crystal, space group, system, method, remark, result
TaAs, I41md, "free-standing 0.67 nm thick (112) film, 6 atomic layers, unlike faces with the top one Ta-terminated, 300 K, current along [1-10]", PBEsol on rescaled r2SCAN geometries, not checked against measurements; functionals differ widely on its moments; very sensitive to the Fermi level, ballistic conductance per width (Fermi level shifted by -0.2 eV) 3.69 G₀/nm; ballistic conductance per width (Fermi level shifted by -0.1 eV) 2.95 G₀/nm; ballistic conductance per width (Fermi level shifted by +0.1 eV) 3.85 G₀/nm; ballistic conductance per width (Fermi level shifted by +0.2 eV) 3.00 G₀/nm
4-layer stack of InSe in AbbA BccB CaaC AbbA stacking, -, "planes listed from the bottom, A/B/C for anions, doped via symmetric top and back gates, Fermi-Dirac smearing of 300 K, coordinates frozen, lower vacuum potential subtracted from upper, both extrapolated to halfway between the outermost atoms", DFT-LDA, the same calculation in r2SCAN+rVV10 missed its lab check, electrostatic potential step with 3×10¹³ electrons per cm² -46.8 mV
non-crystalline In-Ga oxide of metal composition In:Ga = 3:1, -, "O atom (bonded to 3 In and 1 Ga at 1.91 to 2.28 Å), melt-quench model no. 2, without defects", r2SCAN with semicore states, such values missed their lab check; a learned potential made the glass, quadrupole coupling C_Q of ¹⁷O 2.88 MHz
W(110) (clean surface), -, "methoxo(methyl)bis(methylcyclopentadienyl)hafnium adsorbed on a full inhibitor layer of 3-hexyne (bound by hexyne → C6H9* + ½ H2; 3.4 per nm²), in-plane cell area 1.48 nm², pressure of the gas 10 Pa", transition-state theory on optB88-vdW//r2SCAN+rVV10, not checked against measurements; with estimated vibrations, "log10 of the equilibrium fractional coverage by the intact molecule, ignoring reactions (250 °C) -6.9"
an adlayer of NH2 on Si/Ti-terminated C54-TiSi2(131) (axes a < b < c), -, 1.11 nm² cell, rev-vdW-DF2, -, work function (0.9 per nm²) 4.01 eV; mean Bader charge per adsorbate (0.9 per nm²) -0.72 e; work function (3.6 per nm²) 3.29 eV; mean Bader charge per adsorbate (3.6 per nm²) -0.72 e; work function (5.4 per nm²) 3.08 eV; mean Bader charge per adsorbate (5.4 per nm²) -0.67 e
Ru(0001) (clean surface), -, "reaction HfCp(NMe2)3 → C11H22HfN3* + H* (by C-H scission; HfCp(NMe2)3 = (cyclopentadienyl)tris(dimethylamido)hafnium) at a full inhibitor layer of trimethylamine (bound by NMe3 → C3H8N* + ½ H2; 3.2 per nm²), less one molecule per cell,, in-plane cell area 1.57 nm², pressure of the gas 10 Pa", transition-state theory on r2SCAN+rVV10, not checked against measurements; with estimated vibrations, Arrhenius activation energy of the reaction from the adsorbed state (250 °C) 0.30 eV; log10 of the prefactor of the reaction from the adsorbed state in s⁻¹ (250 °C) 8.4; log10 of the rate constant of the reaction from the adsorbed state in s⁻¹ (250 °C) 5.5; log10 of the reverse rate constant in s⁻¹ (250 °C) 6.5; log10 of the reaction probability per collision (250 °C) -4.4
CHC on Rh(111), -, slab cell with a surface area of 1.01 nm², rev-vdW-DF2, the surface itself rearranges, "mean formation energy per adsorbate (9.9 per nm², against CH4(g) and H2(g)) 3.49 eV"
(001)-oriented SrTiO3/BaTiO3 perovskite superlattice, -, "2 and 2 cation planes in turn, stress-free, space group Cm, pseudocubic axes a ≤ b, single domain at 0 K and fixed strain", r2SCAN+rVV10 with PBEsol's Born charges and ε∞, "this method missed its lab check; functionals disagree over twofold along one direction; the cell is polar, so this may be a frozen ferroelectric's response; omits the quantum motion that keeps real SrTiO3 non-polar", mean static permittivity 104; static permittivity normal to the layers 72.7; static permittivity along a 120; static permittivity along b 120; static permittivity along c 72.6
(-111)-oriented monoclinic HfO2 after surface hydroxylation (2.3 × 10¹⁴ terminal and 2.3 × 10¹⁴ bridging OH groups/cm²), -, "surface O atom (bonded to 3 Hf, and to Hf of the adsorbate; 1.4 Å below the adsorbate-free surface's top heavy atom) beside the adsorbed product of the step O-H* + O-Hf(C5H5)(NMe2)2* → (O)2Hf(C5H5)(NMe2)* + HNMe2 (earlier: HfCp(NMe2)3 binds at O-H and loses NMe2 as HNMe2), surface coverage 0.76 nm⁻²", r2SCAN+rVV10, the product may have lower forms, shortest bond length O-Hf 2.16 Å; longest bond length O-Hf 2.25 Å; bond length O-Hf (to the adsorbate) 2.33 Å
ZrOs, Pm-3m, r2SCAN structure, r2SCAN + SOC, -, mean Fermi velocity 8.77 ×10⁵ m/s
α-quartz silicon dioxide, -, "vacancy–boron defect pair (V_O–B_Si), net spin moment: 0 μB for charge +1, 1 μB for charge 0, metastable defect configuration for charge 0", r2SCAN + one-dimensional multiphonon theory with HSE06 coupling, "one vibration describes it poorly; such values missed their lab check badly, and real capture can be far faster", direct multiphonon capture cross-section at 300 K (hole capture at charge 0) 2.2e-20 cm²
an O vacancy near the interface of amorphous Al2O3 on amorphous InGaZn4O7, -, "5.1 Å into the amorphous Al2O3 from interface 2, total charge +1, reaction: H in the O vacancy → the vacancy + H on a nearby anion", HISS + transition-state theory with a kT/h prefactor, one path at one site in one model; may include a change elsewhere in the stack; not checked against measurements, log10 of the zero-point-corrected forward rate per second (at 125 °C) -21.2; log10 of the zero-point-corrected forward rate per second (at 400 °C) -7.0; log10 of the zero-point-corrected reverse rate per second (at 125 °C) 1.3; log10 of the zero-point-corrected reverse rate per second (at 400 °C) 6.3
perovskite-type KTaO3, -, "(001) film, -1% epitaxial strain, P4mm structure", DFT-LDA, not checked against measurements, strain energy relative to the stress-free cell 21.8 meV per formula unit; mean in-plane stress (positive if tensile) -5.7 GPa
cubic intermetallic IrAl, "Pm-3m, #221", "freestanding 0.64-nm-thick (110)-oriented thin film, slab of 3 atomic layers, ordered O adlayer (7.9 atoms/nm²) on the top surface", PBEsol on rescaled r2SCAN geometries, this method missed its lab check on elements' work functions, work function (mean of the top and bottom faces) 5.51 eV
a Ge dangling bond (backed by three Ge) with added H near the interface of HfO2 on Ge(001), -, "0.6 Å into the Ge from interface 2, the lower (001) face of Ge against HfO2", r2SCAN meta-GGA, one site in one model; a lower structure may be missing; not checked against measurements, passivation reaction energy (negative if exothermic) exchanging atoms with H2 molecules (Fermi level at mid-gap of Ge) -0.43 eV
transition state 2 for aqueous-phase rupture of the Si–O bond by H₂O in a Si(OH)F2-OSiH3 cluster representing SiO2, -, "3 further explicit waters, in pure water, associative path; at this point: H transfer", ωB97M-V/SMD//B3LYP-D4, -, Si-O Wiberg bond order (bond to the leaving group) 0.69; intrinsic atomic orbital charge on the central Si 1.96 e; intrinsic atomic orbital charge on the leaving O -1.02 e
a-Ta2O5 with a surface OH coverage of 4.7 per nm², -, "reaction HfCpCl3 → Hf(C5H5)Cl2* + Cl* (HfCpCl3 = trichloro(cyclopentadienyl)hafnium), in-plane cell area 1.27 nm²", ωB97M-V//r2SCAN+rVV10, not checked against measurements; one patch of a glass that a learned potential made; the slab has a lower form, reaction energy (from the separated reactants to the adsorbed products) -1.82 eV
a-WO3 with 4.1 OH/nm² (W native oxide model), -, "reaction OH* + AcOH → OAc* + H2O (AcOH = acetic acid), in-plane cell area 1.46 nm², pressure of the gas 10 Pa", transition-state theory on HSE06-D3(BJ)//r2SCAN+rVV10, "r2SCAN+rVV10 missed its lab check on sticking probabilities; from a constrained structure, not a true saddle; one patch of a glass that a learned potential made; with estimated vibrations", "log10 of the net rate per site in s⁻¹, ignoring competing reactions (150 °C) -1.5; log10 of the net rate per site in s⁻¹, ignoring competing reactions (250 °C) -1.1; log10 of the net rate per site in s⁻¹, ignoring competing reactions (350 °C) -0.8; log10 of the net rate per site in s⁻¹, ignoring competing reactions (450 °C) -0.6"
antiparallel bilayer of SnS2 on ZrS2 in AbC CbA stacking, -, "stacking sequence read from the bottom up, capital letters denote anions, lattice-matched by strain", DFT-LDA, not checked against measurements, energy relative to AbC AcB stacking 72.76 meV per unit cell; interlayer spacing between the facing atomic planes 3.439 Å; electrostatic potential step (vacuum above minus below) 139.5 mV
cubic magnesia, "Fm-3m, #225", "hydrogen interstitial (H_i), charge state +1, free-carrier scattering neglected, defect concentration 1 × 10²⁰ cm⁻³", PBEsol (partly with r2SCAN force constants) + T-matrix and Boltzmann transport, the same calculation in r2SCAN missed its lab check on dopants that give free carriers; the defect's scattering is probably a little low, mean phonon-defect scattering rate (2 THz) 1.6 ns⁻¹; mean phonon-defect scattering rate (3 THz) 10 ns⁻¹; mean phonon-defect scattering rate (4 THz) 41 ns⁻¹; mean phonon-defect scattering rate (6 THz) 120 ns⁻¹; mean phonon-defect scattering rate (8 THz) 83 ns⁻¹; mean phonon-defect scattering rate (12 THz) 130 ns⁻¹
RhAl, Pm-3m, "free-standing 0.84 nm thick (110) film, 4 atomic layers", RPBE on rescaled r2SCAN geometries, -, density of states at the Fermi level 0.459 states/(eV atom)
wurtzite AlN with Mg on 8.33% of the cation sites and Ti on 8.33% of the cation sites, -, "(0001) film at +1% biaxial strain, one quasi-random Al40Mg4Ti4N48 cell", r2SCAN+rVV10, -, density 3.266 g/cm³; effective polar phonon frequency (perpendicular to c) 636 cm-1; effective polar phonon frequency (along c) 552 cm-1
"Hf,C-codoped wurtzite Al0.75Sc0.25N with 8.33% of the cation sites occupied by Hf and 8.33% of the anion sites by C", -, "unstressed, disorder represented by a single Al32Sc12Hf4C4N44 quasirandom cell", DFT-LDA, not checked against measurements, lattice constant a 3.275 Å; lattice constant c 4.880 Å
porous organosilicate glass (SiCOH) with two methyl groups to three Si (modelled as Si27C18O45H54), -, "one Cl2 molecule, at one cell's bottleneck, centred 2.71 Å from the nearest atom of the undisturbed glass, closest contact Cl to H 2.78 Å, at the transition state", r2SCAN+rVV10, "the glass is a bond-switching model; for the intact gas, which may also react with the glass; what the saddle joins is unconfirmed; the barrier is only a lower bound for its path", Bader charge of the molecule -0.01 e; bond length in the molecule 1.983 Å; largest displacement of an atom of the glass 0.45 Å; strain energy of the glass 0.11 eV
surface reaction acac(ads) + O(ads) → CH3C(O)CC(CH3)O(ads) + OH(ads) on Ir(111), -, acac: acetylacetonate, RPBE//rev-vdW-DF2, -, activation barrier from the separately adsorbed reactants 0.64 eV
dissociative electron attachment to gas-phase ZrCl3(OAc) forming OAc⁻ and ZrCl3, -, -, PBE0-D3(BJ)//ωB97X-D3(BJ), not checked against measurements, thermochemical threshold energy at 0 K 2.09 eV
fcc Ir(111)/bcc Mo(110)/fcc Ir(111) sandwich with 2 atomic layers of Mo, -, "layers named in order from the bottom, domain matching 15:14:15 in surface cells, strain within 1.4%, close-packed rows offset in azimuth by 11° then 11° relative to the preceding layer, two leads crystallographically aligned", PBEsol + Landauer transport, the same calculation in r2SCAN missed its lab check on sharp joins of pure metals; an idealized interface; a layer is distorted or partly rebuilt; a lower structure may exist, specific resistance 1.47 fΩ m²; mean electron reflection probability 73.7 %; Landauer conductance per area 0.5027 ×10¹⁵ S/m²
glassy InGaZnO4, -, "Ga atom (bonded to 4 O; 3.50 Å from the defect) at an O vacancy (charge +2; the missing O was bonded to 1 In, 1 Ga and 2 Zn; nearest metals Ga at 2.0 Å, Zn at 2.1 Å, Zn at 2.2 Å, In at 2.4 Å and Ga at 3.5 Å)", LAK on r2SCAN geometries, "such values missed their lab check; a learned potential made the glass; the sign means little, as η is near 1", quadrupole coupling C_Q of ⁷¹Ga 12.9 MHz
AlCl3 adsorbed on hydroxylated hexagonal La2O3(0001) with 10.0 OH per nm², -, "intact molecule, surface coverage 0.83 nm^-2", ωB97M-V//r2SCAN+rVV10, "not checked against measurements; partly dissociated, with a bond stretched by over 18%; one of several forms of this termination; the surface is metastable, as it has a lower form; a bond of the surface opens", adsorption energy (against half a free Al2Cl6 molecule) -3.47 eV
H/Ge(100)-(2×1) at 1 ML coverage (one H on each dimerized Ge), -, "band of the skeletal bend at N bonded to two C and Hf (mixed with the torsion of CH3 bonded to C; skeletal bend at Hf bonded to Ge and three N; the 3rd highest in wavenumber of 3 such; one mode per cell) at the reacting site after the step Ge-H* + Hf(NEtMe)4 → Ge-Hf(NEtMe)3* + HNEtMe, 1.3 nm² per periodic cell", DFT (PBEsol), not checked against measurements; the product may have lower forms, "infrared intensity (per cell, field normal to the surface) 0.0 km/mol"
bare Mo(110), -, "reaction [C4H9S]* + GaMe3 → Me* + [C4H9S]GaMe2 (GaMe3 = trimethylgallium) at a full inhibitor layer of butanethiol (bound by BuSH → C4H9S* + ½ H2; 5.9 per nm²), less one molecule per cell,, 1.54 nm² cell, gas at 10 Pa", transition-state theory on optB88-vdW//r2SCAN+rVV10, "not checked against measurements; from a constrained structure, not a true saddle; the top may be a constrained point on the way into the layer; with estimated vibrations", log10 of the rate constant of the reaction from the adsorbed state in s⁻¹ (250 °C) -4.0
4H-carborundum, -, "silicon-site erbium (Er_Si), 4H structure, k site of the Si sublattice, defect charge -1", r2SCAN + T-matrix, not checked against measurements; the defect's scattering is probably a little low; a weak resonance can come from the cell's size, resonant phonon-scattering frequency 3.1 THz